Calculated properties

HSE gives S on P's site next to S on P's site in zinc-blende GaP (F-43m) (charge +1, spin 1/2, about C2v symmetry, nucleus: P with 4 Ga at 2.35 to 2.39 Å, 2.39 Å from the atom with the most spin, mean of 2 alike) (remark: this charge is never the stable one; the isotropic part lacks core polarization) an isotropic ³¹P hyperfine coupling constant of 137 MHz and an axial hyperfine parameter b of phosphorus-31 (with A∥ = a + 2b) of 18.1 MHz. HSE gives Se on P's site next to a vacancy of In in zinc-blende InP (F-43m) (charge -1, spin 1/2, about Cs symmetry, nucleus: P with 3 In at 2.55 Å, with the most spin) (remark: the isotropic part lacks core polarization) an isotropic ³¹P hyperfine coupling constant of 285 MHz and an axial hyperfine parameter b of phosphorus-31 (with A∥ = a + 2b) of 239 MHz.